Relaxed structures from a DFT study of S on P's site at the Ga core of the 30° Shockley partial in GaP (F-43m)

They can include metastable forms and reference structures, such as a clean host or a free molecule. Learned potentials proposed many of the starting structures, and made any amorphous part.

The defect in the dipole's cell (Ga288P287S, charge +1), relaxed in r2SCAN:
576
Lattice="20.6184 -18.908 0.9328 19.5518 18.908 -0.8187 0 0 15.4207" pbc="T T T"
P 12.014 9.044 -0.344
Ga 27.616 9.831 -0.275
P 16.532 5.895 -0.175
Ga 25.431 6.677 -0.193
P 18.738 9.032 -0.156
P 25.408 9.031 -0.2
Ga 14.259 9.822 -0.224
Ga 20.965 9.815 -0.15
P 14.285 12.189 -0.199
P 21.069 2.741 -0.067
Ga 16.597 3.539 -0.11
Ga 23.282 3.531 -0.091
P 23.219 5.887 -0.145
Ga 18.763 6.674 -0.143
P 20.968 12.174 -0.116
Ga 16.528 12.967 -0.126
Ga 23.188 12.959 -0.144
P 23.211 15.318 -0.071
Ga 21.178 0.383 0.045
P 16.592 15.329 -0.042
Ga 18.834 16.131 -0.017
P 12.471 -0.443 0.141
Ga 14.627 0.396 0.053
Ga 25.827 -2.752 0.232
Ga 12.493 -2.808 0.278
P 28.168 -6.672 0.389
P 30.428 -3.452 0.392
Ga 10.315 -6.058 0.451
Ga 30.408 -5.842 0.481
P 10.346 -3.745 0.457
P 8.069 -6.738 0.571
Ga 5.863 -2.791 0.689
Ga 32.696 -2.712 0.829
P 5.906 -0.414 0.824
Ga 3.758 0.423 0.929
P 39.642 -0.408 1.06
Ga 37.44 0.393 1.12
P 32.87 -0.364 1.236
P 4.057 2.772 1.155
Ga 6.328 3.542 1.22
P 6.384 5.904 1.319
Ga 33.17 3.616 1.45
P 33.203 5.958 1.481
Ga 8.639 6.66 1.5
P 9.214 -0.603 1.616
P 10.985 2.696 1.625
P 30.967 2.871 1.607
Ga 28.75 6.734 1.621
P 28.743 9.076 1.63
Ga 10.893 9.856 1.559
Ga 13.213 3.53 1.733
P 13.161 5.891 1.659
P 26.556 5.902 1.722
Ga 15.4 6.677 1.739
P 15.385 9.039 1.717
Ga 24.297 9.813 1.737
P 17.723 2.746 1.841
P 24.404 2.744 1.837
Ga 19.946 3.53 1.85
Ga 26.606 3.544 1.784
P 19.883 5.887 1.792
Ga 22.104 6.671 1.784
P 22.078 9.029 1.773
Ga 17.621 9.819 1.769
P 17.636 12.181 1.804
P 24.294 12.169 1.766
Ga 19.867 12.968 1.822
P 28.886 -0.398 1.888
Ga 24.532 0.385 1.939
P 19.918 15.329 1.903
Ga 22.144 16.129 1.885
P 15.65 -0.401 2.033
P 22.322 -0.406 1.973
Ga 11.305 0.373 1.995
Ga 17.86 0.391 1.991
P 18.002 -16.144 2.117
Ga 20.231 -15.344 2.086
P 20.233 -3.545 2.107
Ga 15.778 -2.758 2.133
Ga 22.457 -2.763 2.11
P 20.295 -12.984 2.163
Ga 15.87 -12.176 2.223
Ga 22.528 -12.198 2.174
P 15.869 -9.823 2.245
P 22.549 -9.836 2.202
Ga 24.786 -9.055 2.246
Ga 18.091 -9.042 2.203
P 18.067 -6.685 2.187
P 24.777 -6.692 2.22
Ga 20.292 -5.903 2.172
P 13.572 -3.562 2.222
P 26.972 -3.54 2.2
Ga 29.203 -2.721 2.242
Ga 30.94 0.61 2.246
Ga 13.613 -5.92 2.263
Ga 27.014 -5.903 2.29
Ga 9.19 -2.89 2.308
P 29.279 -9.866 2.392
Ga 11.418 -9.072 2.373
P 11.404 -6.724 2.399
P 31.533 -6.67 2.443
Ga 6.955 -5.96 2.512
P 6.974 -3.609 2.563
Ga 7.213 0.39 2.631
Ga 33.786 -5.917 2.653
P 33.84 -3.553 2.737
Ga 36.106 -2.782 2.827
P 2.731 -0.409 2.862
Ga 0.534 0.402 2.918
P 36.339 -0.421 3.03
Ga 34.149 0.358 3.131
P 7.498 2.709 3.135
P 34.249 2.751 3.326
Ga 32.096 6.728 3.428
Ga 9.778 3.444 3.478
Ga 29.878 3.694 3.548
P 9.773 5.834 3.459
P 29.86 6.016 3.538
P 12.014 9.041 3.513
Ga 12.012 6.662 3.561
Ga 14.257 9.825 3.633
Ga 27.629 9.835 3.578
P 14.35 2.741 3.703
P 27.725 2.753 3.696
Ga 16.588 3.529 3.749
P 16.527 5.888 3.682
P 23.228 5.89 3.708
Ga 18.76 6.671 3.713
Ga 25.441 6.684 3.658
P 18.74 9.032 3.699
P 25.415 9.039 3.653
Ga 20.967 9.817 3.705
P 14.278 12.193 3.66
P 20.979 12.18 3.737
Ga 16.521 12.968 3.734
Ga 23.203 12.968 3.711
Ga 27.796 0.368 3.829
P 21.075 2.743 3.786
Ga 23.287 3.531 3.762
P 16.576 15.33 3.823
P 23.256 15.333 3.781
Ga 18.815 16.128 3.843
P 19.003 -0.402 3.91
P 25.603 -0.409 3.904
Ga 14.474 0.391 3.932
Ga 21.209 0.386 3.892
P 21.328 -16.139 4.009
Ga 23.569 -15.341 4.022
Ga 19.115 -2.76 4.026
P 12.231 -0.418 4.039
Ga 16.905 -15.346 4.065
P 16.963 -12.983 4.133
P 23.639 -12.981 4.105
Ga 19.187 -12.194 4.1
P 19.199 -9.832 4.127
Ga 21.428 -9.049 4.126
P 21.411 -6.689 4.108
Ga 16.955 -5.905 4.116
Ga 23.642 -5.911 4.133
P 23.586 -3.552 4.061
P 16.901 -3.548 4.057
Ga 12.44 -2.771 4.137
Ga 25.815 -2.761 4.094
Ga 25.883 -12.202 4.169
P 25.915 -9.834 4.187
Ga 14.761 -9.047 4.185
P 14.739 -6.695 4.175
P 28.171 -6.67 4.243
P 30.441 -3.449 4.24
P 12.547 -9.841 4.267
Ga 28.159 -9.049 4.293
Ga 10.26 -5.901 4.315
Ga 30.412 -5.839 4.334
P 10.222 -3.511 4.327
P 8.061 -6.72 4.426
Ga 5.935 -2.791 4.538
P 6.186 -0.424 4.634
Ga 32.73 -2.739 4.669
Ga 31.009 0.62 4.728
Ga 3.939 0.396 4.751
P 39.579 -0.41 4.933
Ga 37.381 0.397 5.003
P 4.086 2.759 5
P 33.058 -0.415 5.075
Ga 6.345 3.53 5.06
P 6.393 5.897 5.163
Ga 33.186 3.614 5.273
P 33.21 5.959 5.331
Ga 8.643 6.66 5.348
P 30.991 2.869 5.421
Ga 10.893 9.858 5.413
P 10.942 2.672 5.505
P 13.149 5.875 5.518
Ga 28.749 6.739 5.488
P 28.742 9.08 5.494
Ga 13.193 3.506 5.598
Ga 26.601 3.545 5.611
P 19.886 5.887 5.646
P 26.554 5.905 5.578
Ga 15.392 6.667 5.594
Ga 22.108 6.669 5.637
P 15.382 9.032 5.571
P 22.078 9.026 5.628
Ga 17.619 9.814 5.623
Ga 24.297 9.807 5.593
P 24.289 12.162 5.627
P 29.064 -0.345 5.727
P 17.73 2.746 5.693
P 24.398 2.745 5.695
Ga 19.953 3.529 5.704
P 17.639 12.176 5.655
Ga 19.869 12.967 5.672
P 19.924 15.329 5.747
Ga 22.151 16.134 5.724
P 15.672 -0.405 5.83
P 22.3 -0.408 5.844
Ga 17.876 0.391 5.812
Ga 24.5 0.385 5.817
Ga 20.225 -15.342 5.947
P 17.997 -16.142 5.979
P 20.292 -12.981 6.02
Ga 22.524 -12.19 6.031
P 18.066 -6.684 6.048
Ga 20.29 -5.904 6.031
P 13.576 -3.566 6.044
P 20.23 -3.546 5.969
Ga 15.78 -2.762 5.972
Ga 22.452 -2.764 5.969
Ga 11.175 0.364 6.044
Ga 15.872 -12.175 6.075
P 15.87 -9.821 6.104
P 22.55 -9.829 6.057
Ga 18.092 -9.041 6.061
Ga 24.788 -9.048 6.103
P 24.785 -6.684 6.075
Ga 13.617 -5.923 6.103
Ga 27.024 -5.89 6.143
P 26.994 -3.522 6.051
Ga 29.231 -2.684 6.086
P 29.28 -9.867 6.245
Ga 11.418 -9.074 6.193
P 11.407 -6.728 6.19
P 31.53 -6.668 6.3
Ga 6.95 -5.974 6.38
Ga 9.157 -2.888 6.377
Ga 33.781 -5.913 6.517
P 6.95 -3.627 6.457
P 33.826 -3.548 6.613
Ga 36.088 -2.77 6.693
P 2.764 -0.402 6.652
Ga 0.561 0.403 6.725
Ga 7.082 0.408 6.685
P 36.268 -0.405 6.926
Ga 34.062 0.419 7.045
P 7.46 2.737 7.012
P 9.155 -0.597 7.063
P 34.239 2.785 7.186
Ga 9.755 3.464 7.347
P 9.765 5.847 7.317
Ga 32.09 6.735 7.271
Ga 29.883 3.603 7.366
P 29.875 5.955 7.383
Ga 12.009 6.665 7.417
P 12.014 9.044 7.367
Ga 27.62 9.826 7.436
P 27.709 2.772 7.54
P 16.533 5.895 7.536
Ga 25.437 6.673 7.513
P 25.411 9.028 7.511
Ga 14.259 9.822 7.487
P 14.285 12.189 7.513
Ga 27.873 0.418 7.614
P 14.373 2.741 7.556
P 21.073 2.741 7.646
Ga 16.598 3.539 7.6
Ga 23.289 3.53 7.62
P 23.223 5.887 7.567
Ga 18.763 6.674 7.567
P 18.739 9.032 7.554
Ga 20.965 9.814 7.56
P 20.968 12.174 7.594
Ga 16.528 12.967 7.584
Ga 23.188 12.958 7.566
P 23.211 15.318 7.639
P 25.665 -0.396 7.73
P 16.592 15.329 7.667
Ga 18.834 16.131 7.693
P 18.965 -0.4 7.774
Ga 14.627 0.396 7.763
Ga 21.179 0.383 7.756
P 21.338 -16.139 7.857
Ga 16.907 -15.341 7.925
Ga 23.579 -15.344 7.866
P 16.885 -3.543 7.914
P 23.596 -3.545 7.913
Ga 19.102 -2.757 7.883
Ga 25.826 -2.751 7.939
P 12.471 -0.443 7.851
P 16.964 -12.98 7.988
P 23.643 -12.983 7.952
Ga 19.188 -12.192 7.956
Ga 25.889 -12.211 8.018
P 19.203 -9.832 7.983
P 25.916 -9.841 8.04
Ga 14.75 -9.044 8.038
Ga 21.431 -9.047 7.983
P 14.724 -6.688 8.033
P 21.416 -6.687 7.963
Ga 16.944 -5.902 7.973
Ga 23.648 -5.905 7.987
Ga 12.493 -2.808 7.988
P 12.528 -9.821 8.121
Ga 28.159 -9.053 8.147
P 28.168 -6.673 8.099
P 30.425 -3.453 8.097
Ga 10.315 -6.059 8.161
Ga 30.407 -5.843 8.191
P 10.346 -3.745 8.168
P 8.07 -6.741 8.283
Ga 5.863 -2.791 8.399
Ga 32.69 -2.713 8.534
P 5.906 -0.414 8.534
Ga 3.758 0.423 8.64
P 39.643 -0.408 8.771
Ga 37.441 0.394 8.827
P 32.871 -0.36 8.94
P 4.058 2.772 8.866
Ga 6.328 3.542 8.93
P 6.384 5.904 9.03
Ga 33.178 3.618 9.135
P 33.205 5.96 9.18
Ga 8.639 6.661 9.211
P 9.214 -0.603 9.327
P 10.985 2.696 9.335
P 30.965 2.891 9.305
Ga 28.756 6.727 9.318
P 28.745 9.071 9.345
Ga 10.894 9.857 9.27
Ga 13.213 3.53 9.443
P 13.161 5.891 9.369
P 26.56 5.901 9.435
Ga 15.4 6.676 9.449
P 15.385 9.039 9.427
Ga 24.297 9.812 9.446
Ga 26.617 3.542 9.483
P 19.883 5.887 9.503
Ga 22.105 6.671 9.493
P 22.078 9.029 9.483
Ga 17.621 9.819 9.479
P 17.636 12.181 9.514
P 24.294 12.168 9.476
Ga 19.867 12.968 9.532
P 28.885 -0.397 9.591
Ga 24.534 0.385 9.646
P 17.724 2.746 9.551
P 24.412 2.745 9.553
Ga 19.947 3.53 9.56
P 19.918 15.329 9.613
Ga 22.145 16.129 9.595
P 15.65 -0.4 9.744
P 22.323 -0.405 9.684
Ga 11.305 0.373 9.705
Ga 17.86 0.391 9.702
P 18.006 -16.144 9.831
Ga 20.234 -15.344 9.801
P 20.234 -3.544 9.818
Ga 15.778 -2.758 9.843
Ga 22.458 -2.762 9.82
P 20.296 -12.983 9.874
Ga 15.871 -12.175 9.927
Ga 22.529 -12.198 9.885
P 22.55 -9.836 9.913
Ga 18.092 -9.041 9.912
P 18.068 -6.685 9.897
P 24.778 -6.691 9.93
Ga 20.292 -5.902 9.882
P 13.572 -3.562 9.933
P 26.972 -3.538 9.909
Ga 29.205 -2.721 9.948
Ga 30.935 0.634 9.899
P 15.869 -9.822 9.954
Ga 24.786 -9.054 9.956
Ga 13.613 -5.92 9.973
Ga 27.015 -5.902 9.999
Ga 9.19 -2.89 10.019
P 29.279 -9.866 10.103
Ga 11.419 -9.072 10.079
P 11.404 -6.724 10.109
P 31.533 -6.668 10.153
Ga 6.956 -5.961 10.222
P 6.974 -3.61 10.273
Ga 7.214 0.39 10.341
Ga 33.785 -5.915 10.363
P 33.838 -3.548 10.446
Ga 36.106 -2.783 10.536
P 2.732 -0.409 10.573
Ga 0.535 0.402 10.629
P 36.341 -0.421 10.739
Ga 34.151 0.349 10.835
P 7.498 2.709 10.845
P 34.241 2.745 11.023
Ga 32.104 6.732 11.121
Ga 9.779 3.444 11.188
Ga 29.848 3.71 11.191
P 9.774 5.834 11.17
P 12.014 9.042 11.223
P 29.867 6.02 11.26
Ga 12.012 6.662 11.272
Ga 14.257 9.825 11.343
Ga 27.628 9.837 11.286
P 14.35 2.741 11.413
P 27.73 2.746 11.419
P 16.527 5.888 11.392
P 23.226 5.89 11.418
Ga 18.759 6.671 11.423
Ga 25.438 6.686 11.363
P 18.74 9.032 11.409
P 25.414 9.041 11.363
Ga 20.967 9.818 11.415
P 14.278 12.194 11.37
P 20.979 12.18 11.447
Ga 16.521 12.968 11.444
Ga 23.203 12.969 11.42
Ga 27.798 0.358 11.538
P 21.074 2.743 11.496
Ga 16.587 3.529 11.459
Ga 23.285 3.532 11.47
P 16.576 15.33 11.533
P 23.257 15.333 11.491
P 19.003 -0.403 11.621
P 25.603 -0.408 11.614
Ga 14.474 0.391 11.642
Ga 21.209 0.386 11.601
Ga 18.815 16.128 11.553
P 21.331 -16.139 11.722
Ga 23.571 -15.341 11.733
Ga 19.115 -2.76 11.736
P 12.23 -0.418 11.75
Ga 16.909 -15.344 11.776
P 16.961 -12.983 11.841
P 23.64 -12.981 11.816
Ga 19.188 -12.194 11.81
P 19.199 -9.833 11.837
Ga 21.429 -9.049 11.837
P 21.411 -6.689 11.819
Ga 16.955 -5.906 11.826
Ga 23.644 -5.91 11.844
P 23.588 -3.551 11.771
P 16.901 -3.549 11.767
Ga 12.44 -2.771 11.848
Ga 25.817 -2.761 11.804
Ga 25.884 -12.201 11.88
P 25.916 -9.833 11.898
Ga 14.762 -9.048 11.892
P 14.738 -6.696 11.885
P 12.546 -9.84 11.976
Ga 28.16 -9.048 12.004
P 28.172 -6.668 11.953
Ga 10.26 -5.9 12.025
Ga 30.413 -5.84 12.045
P 10.222 -3.511 12.038
P 30.44 -3.446 11.95
P 8.061 -6.719 12.136
Ga 5.935 -2.791 12.248
P 6.186 -0.423 12.344
Ga 32.727 -2.741 12.38
Ga 31.002 0.569 12.374
Ga 3.94 0.396 12.462
P 39.579 -0.41 12.643
Ga 37.381 0.396 12.713
P 4.088 2.759 12.711
P 33.065 -0.405 12.791
Ga 6.347 3.53 12.77
P 6.394 5.897 12.873
Ga 33.254 3.629 12.977
P 33.196 5.961 13.04
S 30.987 2.897 13.133
Ga 8.643 6.66 13.059
Ga 10.894 9.858 13.124
P 10.942 2.672 13.215
P 13.149 5.875 13.228
Ga 28.737 6.747 13.197
P 28.74 9.085 13.204
Ga 13.193 3.506 13.308
Ga 26.591 3.555 13.321
P 26.547 5.91 13.288
Ga 15.392 6.667 13.304
Ga 22.105 6.67 13.346
P 15.382 9.032 13.28
P 22.076 9.027 13.338
Ga 17.619 9.814 13.333
Ga 24.295 9.809 13.302
P 24.288 12.163 13.337
P 29.069 -0.326 13.446
P 17.728 2.746 13.402
P 24.395 2.745 13.404
Ga 19.95 3.53 13.413
P 19.884 5.887 13.356
P 17.639 12.176 13.365
Ga 19.869 12.967 13.382
Ga 22.151 16.134 13.435
P 15.671 -0.406 13.54
Ga 17.875 0.391 13.522
Ga 24.5 0.385 13.528
P 19.924 15.329 13.458
P 22.3 -0.408 13.554
P 17.995 -16.142 13.689
Ga 20.226 -15.341 13.658
P 20.292 -12.98 13.731
Ga 22.525 -12.189 13.742
Ga 20.289 -5.906 13.741
P 20.229 -3.547 13.679
Ga 15.78 -2.763 13.683
Ga 22.452 -2.765 13.68
Ga 15.875 -12.18 13.785
P 15.866 -9.827 13.814
P 22.551 -9.828 13.768
Ga 18.09 -9.045 13.771
Ga 24.79 -9.046 13.814
P 18.064 -6.687 13.758
P 24.788 -6.68 13.786
Ga 13.617 -5.924 13.813
P 13.576 -3.567 13.754
P 27.001 -3.513 13.762
Ga 29.243 -2.68 13.804
Ga 11.175 0.364 13.755
Ga 11.418 -9.075 13.903
P 11.407 -6.729 13.901
Ga 27.028 -5.885 13.854
P 29.281 -9.866 13.955
P 31.531 -6.668 14.011
Ga 6.949 -5.972 14.089
Ga 9.157 -2.888 14.087
Ga 33.781 -5.912 14.226
P 6.949 -3.625 14.167
P 33.826 -3.545 14.324
Ga 36.089 -2.771 14.404
P 2.764 -0.402 14.362
Ga 0.561 0.402 14.436
Ga 7.082 0.408 14.396
P 36.268 -0.404 14.636
P 7.46 2.737 14.722
P 9.155 -0.596 14.773
Ga 34.061 0.41 14.774
P 34.22 2.778 14.907
P 9.765 5.847 15.027
Ga 32.098 6.738 14.998
Ga 9.756 3.464 15.058
P 29.876 5.972 15.087
Ga 12.009 6.665 15.127
P 27.695 2.766 15.245
Ga 29.841 3.641 15.177
Ga 27.873 0.411 15.345
P 14.373 2.741 15.266
P 25.663 -0.396 15.44
P 18.964 -0.401 15.484
P 21.338 -16.14 15.566
Ga 16.903 -15.341 15.633
Ga 23.579 -15.344 15.576
P 16.884 -3.544 15.624
P 23.597 -3.544 15.623
Ga 19.101 -2.758 15.593
P 16.96 -12.981 15.701
P 23.643 -12.983 15.662
Ga 19.187 -12.193 15.667
Ga 25.889 -12.211 15.728
P 19.202 -9.833 15.694
Ga 21.431 -9.048 15.693
P 14.723 -6.689 15.743
P 21.416 -6.687 15.674
Ga 16.943 -5.903 15.683
Ga 23.648 -5.905 15.697
P 12.527 -9.82 15.832
P 25.916 -9.841 15.751
Ga 14.751 -9.045 15.751
Ga 28.159 -9.053 15.857
